{"compound": "Zr2FeNiGa2", "space_group": "Pmn2_1, no. 31", "method": "DFT-PBE", "density ρ [g/cm³]": 7.59, "cohesive energy per atom [eV per atom]": 5.06, "total DOS at the Fermi energy [per eV per atom]": 0.76}
{"compound": "LaAlH6", "space_group": "R-3m, no. 166", "method": "DFT (r2SCAN)", "density ρ [g/cm³]": 3.76, "cohesive energy per atom [eV per atom]": 3.02}
{"compound": "Cu3AlS4", "space_group": "P3m1", "method": "r²SCAN+rVV10", "density ρ [g/cm³]": 4.13, "energy above the lowest-energy combination of other phases [meV atom⁻¹]": 174, "cohesive energy per atom [eV per atom]": 4.01, "total DOS at the Fermi energy [per eV per atom]": 0.23}
{"compound": "CaRe2Si2", "space_group": "I4/mmm", "method": "DFT (r2SCAN)", "density ρ [g/cm³]": 9.01, "cohesive energy per atom [eV per atom]": 5.64, "total DOS at the Fermi energy [per eV per atom]": 0.57}
{"compound": "Hf2Si2SeS", "space_group": "P4/nmm, no. 129", "method": "DFT (r2SCAN)", "density ρ [g/cm³]": 8.30, "energy above the lowest-energy combination of other phases [meV atom⁻¹]": 13, "cohesive energy per atom [eV per atom]": 5.76, "total DOS at the Fermi energy [per eV per atom]": 0.10}
{"compound": "HoAgF4", "space_group": "I4_1/amd, no. 141", "method": "DFT (r2SCAN)", "density ρ [g/cm³]": 6.93, "energy above the lowest-energy combination of other phases [meV atom⁻¹]": 47}
{"compound": "Cs2CaO2", "space_group": "Ibam, no. 72", "method": "DFT-PBE", "density ρ [g/cm³]": 4.39, "energy above the lowest-energy combination of other phases [meV atom⁻¹]": 100, "cohesive energy per atom [eV per atom]": 3.58}
{"compound": "NaOH", "space_group": "Amm2, no. 38", "method": "r²SCAN+D3", "density ρ [g/cm³]": 2.39, "energy above the lowest-energy combination of other phases [meV atom⁻¹]": 40, "observed": "NaOH (Cmcm): density = 2.03 g/cm³"}
{"compound": "Bi2Ge5S8", "space_group": "Cm", "method": "r²SCAN+rVV10", "density ρ [g/cm³]": 5.10, "energy above the lowest-energy combination of other phases [meV atom⁻¹]": 85, "cohesive energy per atom [eV per atom]": 3.60}
{"compound": "CuTiS2", "space_group": "P-3m1, no. 164", "method": "DFT (r2SCAN)", "density ρ [g/cm³]": 4.75, "energy above the lowest-energy combination of other phases [meV atom⁻¹]": 135, "cohesive energy per atom [eV per atom]": 4.68, "total DOS at the Fermi energy [per eV per atom]": 0.41}
{"compound": "Na3Cu3As2", "space_group": "R-3m, no. 166", "method": "DFT-PBE", "density ρ [g/cm³]": 4.25, "cohesive energy per atom [eV per atom]": 2.77}
{"compound": "CsYCd2Te4", "space_group": "P3m1, no. 156", "method": "DFT (r2SCAN)", "density ρ [g/cm³]": 5.27, "energy above the lowest-energy combination of other phases [meV atom⁻¹]": 29, "cohesive energy per atom [eV per atom]": 3.11}
{"compound": "Na3LaBr6", "space_group": "P2_1/c, no. 14", "method": "r²SCAN+rVV10", "density ρ [g/cm³]": 4.01, "energy above the lowest-energy combination of other phases [meV atom⁻¹]": 51, "cohesive energy per atom [eV per atom]": 3.60}
{"compound": "Ca5P8", "space_group": "C2/m, no. 12", "method": "DFT (r2SCAN)", "density ρ [g/cm³]": 2.54, "energy above the lowest-energy combination of other phases [meV atom⁻¹]": -43, "cohesive energy per atom [eV per atom]": 3.97}
{"compound": "Ti2TcOs", "space_group": "Fm-3m, no. 225", "method": "DFT (r2SCAN)", "density ρ [g/cm³]": 10.86, "energy above the lowest-energy combination of other phases [meV atom⁻¹]": -30, "cohesive energy per atom [eV per atom]": 6.64, "total DOS at the Fermi energy [per eV per atom]": 0.77}
{"compound": "LaAu2Al", "space_group": "Cmcm, no. 63", "method": "DFT-PBE", "density ρ [g/cm³]": 10.65, "energy above the lowest-energy combination of other phases [meV atom⁻¹]": 59, "cohesive energy per atom [eV per atom]": 4.17, "total DOS at the Fermi energy [per eV per atom]": 0.55}
{"compound": "Eu4H3Cl5", "space_group": "P-42m, no. 111", "method": "DFT (r2SCAN)", "density ρ [g/cm³]": 5.25, "energy above the lowest-energy combination of other phases [meV atom⁻¹]": 65, "cohesive energy per atom [eV per atom]": 3.81}
{"compound": "BaLa2CrS5", "space_group": "I4/mcm, no. 140", "method": "DFT-PBE", "density ρ [g/cm³]": 4.75, "energy above the lowest-energy combination of other phases [meV atom⁻¹]": 54, "cohesive energy per atom [eV per atom]": 5.11, "total DOS at the Fermi energy [per eV per atom]": 0.67}
{"compound": "CsThBrCl4", "space_group": "Pnma, no. 62", "method": "DFT (r2SCAN)", "density ρ [g/cm³]": 3.62, "energy above the lowest-energy combination of other phases [meV atom⁻¹]": 16, "cohesive energy per atom [eV per atom]": 4.28}
{"compound": "Tl5Tm2Bi3Te10", "space_group": "R-3m, no. 166", "method": "r²SCAN+rVV10", "density ρ [g/cm³]": 7.92, "energy above the lowest-energy combination of other phases [meV atom⁻¹]": 6}
{"compound": "BaZn2Ge2", "space_group": "I4/mmm", "method": "DFT-PBE", "density ρ [g/cm³]": 6.18, "energy above the lowest-energy combination of other phases [meV atom⁻¹]": -40, "cohesive energy per atom [eV per atom]": 2.71, "total DOS at the Fermi energy [per eV per atom]": 0.19}
{"compound": "MoNi8", "space_group": "P-31m, no. 162", "method": "DFT-PBE", "density ρ [g/cm³]": 9.21, "cohesive energy per atom [eV per atom]": 4.96, "total DOS at the Fermi energy [per eV per atom]": 1.24}
{"compound": "Li2FeO3", "space_group": "Immm", "method": "r²SCAN+U", "density ρ [g/cm³]": 3.91, "energy above the lowest-energy combination of other phases [meV atom⁻¹]": 36, "total DOS at the Fermi energy [per eV per atom]": 0.10}
{"compound": "CsB2F7", "space_group": "C2", "method": "DFT-PBE", "density ρ [g/cm³]": 2.36, "energy above the lowest-energy combination of other phases [meV atom⁻¹]": 8, "cohesive energy per atom [eV per atom]": 5.08}